- wurtzite AlN with Be on 12.5% of the cation sites and Sn on 12.5% of the cation sites, stress-free, one quasi-random Al36Be6Sn6N48 cell: GGA-PBEsol ε⊥^S (static, E ⊥ c) 9.64, ε∥(0) for E ∥ c at fixed strain 11.40
- α-Al2O3 (R-3c), interstitial C atom, charge +3, spin 1/2, about C1 symmetry, nucleus: Al with 6 O at 1.83 to 2.05 Å, 2.36 Å from the atom with the most spin: HSE06 hybrid DFT (remark: a lower, rearranged state exists; the isotropic part lacks core polarization) ²⁷Al principal hyperfine constant Aii (smallest in magnitude) -9.54 MHz, aluminum-27 A-tensor principal value ranked second by magnitude -12.4 MHz, ²⁷Al principal hyperfine constant Aii (largest in magnitude) -12.6 MHz
- gaseous HfH: ωB97M-V//PBE0-D3(BJ) (remark: spin-orbit coupling is treated only roughly) ground-state spin multiplicity, M = 2S + 1 2
- the gas-phase dissociative electron attachment e⁻ + LaI2(OH) → LaI(OH) + I⁻: B2GP-PLYP-D3(BJ)//ωB97X-D3(BJ) (remark: not checked against measurements) thermochemical threshold Eth(0 K) 1.04 eV
- reaction RuCp2* → Ru(cyclo[CCHCHCHCH])(Cp)* + H* on Al-terminated RuAl(100) precovered with 22.3 Ru per nm², 1.61 nm² cell: rev-vdW-DF2 (remark: this method missed its lab check on clean surfaces' barriers; the barrier may be far too high, as the path may not begin at the reactant's lowest pose; the program warned about an electronic state; the search may have missed a lower arrangement of the layer; it binds differently on the clean surface) ΔETS relative to the clean surface (gas-phase reference for both) -4.96 eV
- amorphous 3:2:1 indium-gallium-zinc oxide, In atom (neighbours O at 2.03, 2.07, 2.09, 2.23 and 2.27 Å; nearest metal Zn at 3.08 Å), defect-free, quenched sample 2: r2SCAN ΔSCF (remark: not checked against measurements; a learned potential made the glass) In 3d XPS binding energy shift vs. the mean over In atoms in the defect-free film -0.11 eV
- methylated amorphous SiO2 (a model of SiOCH), with 2.8 Si-CH3 and 1.4 OH per nm², reaction O-H* + PH3 → O-PH2* + H2, 1.45 nm² cell: r2SCAN+rVV10 (remark: this method missed its lab check on barriers; one patch of a glass that a learned potential made; the slab may have a lower form) transition-state energy relative to the adsorbed state 3.04 eV, ETS − E(separated reactants) 2.63 eV
- Ru(0001) surface carrying 1.3 adsorbed hydrogen atoms per nm², with no termination before adsorption, reaction 1/2 H2(g) → H(surface), 0.76 nm² cell: rev-vdW-DF2//r2SCAN+rVV10 (remark: r2SCAN+rVV10 missed its lab check) ΔEr averaged over coverage from 0 to this value -0.59 eV
- Ge-substituted Pca2₁ Hf0.25Zr0.75O2, 6.25% of cation sites, stress-free, one quasi-random Zr23Hf7Ge2O64 cell, uniform polarization reversal with the polar and spacer layers swapping roles: r2SCAN+rVV10 (remark: not checked against measurements; the band's highest image may be no saddle; another path to the same state is lower) ferroelectric switching barrier 57.5 meV per formula unit
- AlN(10-10) with each surface Al terminated by one F and each surface N by one H, etch step *AlF + *NH + HF(g) → *AlF-F + *NH-H (HF splitting its H-F bond over AlF and NH), 0.93 nm² cell: r2SCAN+rVV10 zero-point vibrational energy (ZPVE) correction to the barrier height from the adsorbed state -0.07 eV, zero-point vibrational energy (ZPVE) contribution to the transition state energy relative to isolated reactants 0.00 eV, ZPE(adsorbed reactant state) − ZPE(separated reactants) 0.07 eV, ZPE correction to the reaction energy (separated reactants → product) 0.12 eV
- C vacancy near the interface of SiO2 on 4H-SiC(11-20), 0.8 Å into the 4H-SiC from interface 2, at a site bonded to 1 O + 3 Si: TASK (remark: one site in one model; one charge is only metastable; the same calculation in HSE06 missed its lab check) defect level (-1/-2) above EV of 4H-SiC 3.43 eV
- (V, N) co-doped rutile TiO2 with 1 V replacing Ti and 1 N replacing O in 8 formula units, lowest arrangement found, stress-free, space group Cm, the ideal rutile cell's axes a ≤ b, single domain at 0 K and fixed strain: DFT-LDA (remark: the same calculation in r2SCAN+rVV10 missed its lab check; the cell is polar, so this may be a frozen ferroelectric's response; undoped rutile TiO2 comes out much too soft) average static dielectric constant 135, static dielectric constant ε0 in the a direction 108, static permittivity in the b direction 108, static k value in the c direction 190
- amorphous InGaZnO4 with a low mass density of 4.75 g cm⁻³, Zn atom (bonded to 4 O; 3.43 Å from the defect) at interstitial H (charge -1; as H on metal; nearest metals In at 1.8 Å, Ga at 2.7 Å, Zn at 2.8 Å, Ga at 3.1 Å and In at 3.3 Å): LAK on r2SCAN geometries (remark: such values missed their lab check; a learned potential made the glass; usually not the lowest form at this charge) ⁶⁷Zn quadrupolar coupling constant C_Q -9.7 MHz
- amorphous 4:1:1 indium-gallium-zinc oxide, O atom (bonded to 2 In and 2 Zn; 3.71 Å from the defect) at interstitial H (charge -1; as a hydroxyl; nearest metals In at 2.3 Å, Zn at 2.4 Å, In at 2.5 Å, Zn at 2.5 Å and In at 2.7 Å): LAK on r2SCAN geometries (remark: such values missed their lab check; a learned potential made the glass; it may ionize in a larger cell; metals trap two of the electrons, and in HSE06 such forms are almost never as stable as charge +1; the sign means little, as η is near 1) ¹⁷O quadrupole coupling C_Q (eQV_zz/h) -1.57 MHz
- the aqueous cleavage of the Si-O bond of Si(OH)3-OPO(OH)2 (a cluster model of phosphosilicate glass) by OH⁻, 3 further explicit waters, etchant at 1 mol/L, associative path: ωB97M-V/SMD//B3LYP-D4 (remark: this method missed its lab check) gas-phase electronic component of the free-energy barrier at 25 °C 2.5 kJ mol⁻¹, implicit-solvent correction to the activation free energy at 25 °C 52.8 kJ mol⁻¹, ΔZPVE term in ΔG‡ (25 °C) -9.0 kJ mol⁻¹, thermal enthalpy contribution to the Gibbs free energy of activation at 25 °C -2.9 kJ mol⁻¹, −TΔS contribution to ΔG‡ at 25 °C 6.2 kJ mol⁻¹
- gaseous SiF3, name: silicon trifluoride: ωB97M-V//ωB97X-D3(BJ) adiabatic ionization potential 9.00 eV, adiabatic EA 2.54 eV
- polar orthorhombic (Pca21) HfO2 with Mg on 3.12% of the cation sites and compensating vacancies on 1.56% of the O sites, stress-free, one quasi-random Hf31MgO63 cell, uniform polarization reversal with the polar and spacer layers swapping roles: r2SCAN+rVV10 mean anion travel with respect to the cation sublattice 0.550 Å, effective charge of an anion over its travel -1.95 e
- interstitial H in amorphous In-W oxide (In:W = 14:1), 156-atom sample no. 1: r2SCAN meta-GGA (remark: a learned potential made the glass; the activation energy is too high, to judge by measurements) migration energy for long-range transport measured from the global-minimum site, charge state +1 1.46 eV
- Co(0001) (clean surface), O atom (in Cl3MoO; bonded to Mo, and to 3 Co of the surface) of the adsorbed product of the step MoOCl4 → MoOCl3* + Cl*, coverage 1.19 per nm²: RPBE ΔSCF on r2SCAN+rVV10 geometries (remark: not checked against measurements; the product may have lower forms) ΔEB(O 1s) relative to Mo-bonded O in MoOCl4 gas with the surface's pre-adsorption work function added -3.78 eV
- Si(111) with a monolayer of H (one on each outermost Si atom), etch step (*Si)GeF3 + HCl(g) → *SiH + GeClF3(g) (HCl breaking the last Ge-Si back bond), 1.15 nm² cell: transition-state theory on r2SCAN+rVV10 (remark: this method missed its lab check on barriers; a lower path may exist) log₁₀ of the barrier-crossing rate (s⁻¹ per free site) from the gas phase at 25 °C and 1 Torr -24.7, log₁₀ of the barrier-crossing rate (s⁻¹ per free site) from the gas phase at 250 °C and 1 Torr -13.0, log₁₀ of the barrier-crossing rate (s⁻¹ per free site) from the gas phase at 600 °C and 1 Torr -6.6, decadic logarithm of the barrier-crossing rate constant in s⁻¹ from the adsorbed state at 25 °C -19.3, decadic logarithm of the barrier-crossing rate constant in s⁻¹ from the adsorbed state at 250 °C -6.1
- surface reaction C2H5_ads → CH3_ads + CH2_ads over Mo(321): rev-vdW-DF2 (remark: not checked against measurements) ΔE_rxn (species adsorbed separately) -0.22 eV
- gas-phase reaction CoBr2 + SiH4 → CoHBr + SiH3Br: transition-state theory on ωB97M(2)//PBE0-D3(BJ) (remark: not checked against measurements; the saddle lies below the separated products; oxidative addition wasn't searched) base-10 logarithm of the per-molecule reaction rate in s⁻¹ at 200 °C and p(co-reactant) = 100 Pa -5.3, base-10 logarithm of the per-molecule reaction rate in s⁻¹ at 300 °C and p(co-reactant) = 100 Pa -3.7, base-10 logarithm of the per-molecule reaction rate in s⁻¹ at 400 °C and p(co-reactant) = 100 Pa -2.5
- amorphous InZnO_x (In/Zn = 1/1), O atom (neighbours Zn at 1.96 Å (which has 4 O), Zn at 2.03 Å (4 O), In at 2.05 Å (5 O), In at 2.42 Å (3 O); 3.21 Å from the defect) at an O vacancy holding one H (charge -1; as H on metal; the missing O was bonded to 1 In and 3 Zn; nearest metals Zn at 1.8 Å, Zn at 2.1 Å, In at 2.2 Å, Zn at 2.4 Å and Zn at 3.3 Å): HSE06 on r2SCAN geometries (remark: such values missed their lab check; a learned potential made the glass; it may ionize in a larger cell; metals trap two of the electrons, and in HSE06 such forms are almost never as stable as charge +1; the sign means little, as η is near 1) ¹⁷O quadrupole coupling C_Q (eQV_zz/h) -2.76 MHz, asymmetry parameter η of the electric field gradient tensor 0.89
- gas-phase dissociative ionization e⁻ + Si(NH2)(NMe2)2 → Si(NH2)(NMe2) + NMe2⁺ + 2 e⁻: r2SCAN-D4//ωB97X-D3(BJ) (remark: not checked against measurements; a ground state's spin is unsure; the ion is taken intact, though it has a lower isomer) thermochemical threshold Eth(0 K) 10.49 eV